Computed values

According to HSE06 hybrid DFT, an O-site vacancy near the SiO₂ (nitrided)/SiC (4H, polar faces) interface (0.9 Å into the amorphous SiO2 from interface 1, the Si face, (0001), of 4H-SiC against nitrided SiO2) (remark: one site in one model; shallow levels aren't counted) has a stable charge with the Fermi level at the VBM of 4H-SiC of 2 e and a stable charge with the Fermi level at the CBM of 4H-SiC of 0.00 e.